DFT results

We ran SOGGA on GaGeSb in R3̄m, no. 166 and found that its density of states N(E) averaged over approximately EF ± 0.4 eV is 0.133 states/eV per atom.

When V_Ge⁰ (site 5 of 5) in Ge₁₁Sn in C222, no. 21 (24-atom cell) is calculated with PBEsol, the density of states N(E) averaged over approximately EF ± 0.4 eV is 0.261 states/eV per atom.

We ran PBEsol on a (100) slab of CdSeTe₂Zn₂ in I4̄m2, no. 119 (6.4 Å film) and found that its calculated Eg (direct) is 1.274 eV.

We ran HISS on a (112̄0) slab of C₂MnY in P6₃/mmc, no. 194 (6.7 Å film) and found that its net magnetization is 0.8 μB/atom.

We ran PBEsol on a (100) slab of Au₄InSb₂Sn in I4/mmm, no. 139 (8.5 Å film) (remark: doubtful) and found that its density of states N(E) averaged over approximately EF ± 0.2 eV is 0.445 states/eV per atom.

When Cuᵢ⁰ in B₆P₅Sb in Cm, no. 8 (48-atom cell, from the pure elements) is calculated with HSE06 (remark: doubtful: it includes the strain energy of another functional's geometry), the ΔEf is 4.3 eV.

We ran WC on Ge_V⁰ in Ge₂Ti₂V in P4/mbm, no. 127 (30-atom cell) and found that its density of states N(E) averaged over approximately EF ± 0.4 eV is 0.626 states/eV per atom.

When a (100) slab of La₂OSe₂ in Cmc2₁, no. 36 (8.3 Å film) is calculated with PBEsol, the E_vac − E_VBM is 4.6 eV.

When V_Ta⁰ (site 5 of 8) in Mo₅Ta₁₁ in Pm, no. 6 (32-atom cell, Ta-rich) is calculated with r²SCAN+SOC (remark: doubtful: it includes the strain energy of another functional's geometry), the ΔEf is 3.0 eV.

We ran HSE06 on MgHgZn6S4Se4 in Fmm2 and found that its directional harmonic mean hole mass ⟨1/mh*⟩⁻¹ is 0.400 m_0 and its mixing energy relative to HgZn₃S₂Se₂ and MgZn₃S₂Se₂ in the Pmm2 structure is -1.293 meV per atom.

We ran PBEsol on InAlAsSb in Pmmn and found that its cell parameter a is 5.015 Å, its unit-cell edge length b is 5.629 Å, its c-axis length is 6.330 Å, its crystal density is 6.291 g/cm3, its mean nearest-neighbour (NN) spacing is 2.824 Å and its minimum atomic pair distance r_min is 2.820 Å.

We ran LDA on a (110) slab of MoNbTiZn in P4mm, no. 99 (6.9 Å film) (remark: doubtful: it includes the strain energy of another functional's geometry) and found that its surface energy is 2.6 J/m^2.

When Ce_Nb (4-fold site) in gamma-N₃Nb₄ (5% Ce) is calculated with r2SCAN, the density of states N(E) averaged over approximately EF ± 0.4 eV is 0.448 states/eV per atom.

When MgO₆RhSr₂ in I4/m, no. 87 is calculated with PBEsol+DMFT (remark: not the ground state), the largest long-lived d-shell local moment in the paramagnetic state is 1.501 μ_B and the largest instantaneous d-shell magnetic moment is 2.050 μ_B.

We ran TASK on a (110) film of Ta₃W (about 9 Å thick) and found that its density of states N(E) averaged over approximately EF ± 0.2 eV is 0.915 states/eV per atom.

We ran AM05 on Ge_Al (site 1 of 2) in Al₃Pd₄Ti in R3̄m, no. 166 (1 in 12) (remark: doubtful: it includes the strain energy of another functional's geometry) and found that its ΔE_sub is 1.3 eV.

When Sc_Pt⁰ in Pt₂ScZn in I4/mmm, no. 139 (32-atom cell) is calculated with optB88-vdW, the density of states N(E) averaged over approximately EF ± 0.4 eV is 0.380 states/eV per atom.

When Cd4ZnSeTe4 in Cm is calculated with PBEsol, the bulk modulus B0 is 45 GPa.

When Pb₇Sn₂ in P3̄1m, no. 162 is calculated with r2SCAN, the E_f is 0.0 eV/atom.

When a sheet of ordered W₀.₅Mo₀.₅S₁.₅Se₀.₅ in P2/m, no. 10 (2 layers) is calculated with r²SCAN+D3(BJ) (remark: doubtful), the me* is 0.47 m_0.

We ran BEEF-vdW on Ti_Zr⁰ (site 2 of 2) in CrN₅Ti₂Zr₂ in R3m, no. 160 (40-atom cell) and found that its density of states N(E) averaged over approximately EF ± 0.4 eV is 0.389 states/eV per atom, its DOS spin polarization near EF is -4.79 %, its total spin moment per cell is 9.115 μ_B and its maximum local spin moment is 2.441 μ_B.

We ran TASK on a sheet of HfTeSe4 in C2/m (3 layers) (remark: doubtful) and found that its me* is 0.19 m_0.

We ran HSE06 on F_H (site 1 of 3) in FrH₅Rb₄ in Immm, no. 71 (1 in 15) and found that its ΔE_sub is -5.0 eV.

When Oᵢ⁰ in ordered Hf₀.₅Zr₀.₅Ga in C2, no. 5 (32-atom cell, from the pure elements) is calculated with HSE06 (remark: doubtful: it includes the strain energy of another functional's geometry), the ΔEf is -3.8 eV.

We ran OFR2 on S₂Se₂SnV in P2/m, no. 10 and found that its net magnetization is 0.1 μB/atom.

When Mn substituting for Ge in ZrGeO4 in I41/a (1 in 4) is calculated with PBEsol+SOC, the total spin moment per cell is 2.999 μ_B, the maximum local spin moment is 2.589 μ_B and the maximum on-site orbital magnetic moment (absolute value) is 0.032 μ_B.

We ran PBEsol on a (110) slab of Mg₃Pt₂Zr in Pmc2₁, no. 26 (11.2 Å film) and found that its WF is 4.0 eV.

When a (001) slab of Ge₂Si₂Y₃ in C2/m, no. 12 (13.4 Å film) is calculated with HSEsol (remark: doubtful: it includes the strain energy of another functional's geometry), the surface energy is 1.2 J/m^2.

When a (001) slab of Ag₄Cu₅ in P1̄, no. 2 (5.8 Å film) is calculated with HSE06 (remark: doubtful), the density of states N(E) averaged over approximately EF ± 0.2 eV is 0.223 states/eV per atom.

We ran BLYP on Ti_W⁰ in C₄Hf₂TiW in R3m, no. 160 (32-atom cell) and found that its density of states N(E) averaged over approximately EF ± 0.4 eV is 0.239 states/eV per atom.

We ran optB88-vdW on rhombohedral polonium and found that its density of states N(E) averaged over approximately EF ± 0.4 eV is 0.601 states/eV per atom.

We ran OFR2 on Ge₆Nb₂Ta in C222, no. 21 and found that its density of states N(E) averaged over approximately EF ± 0.4 eV is 0.341 states/eV per atom.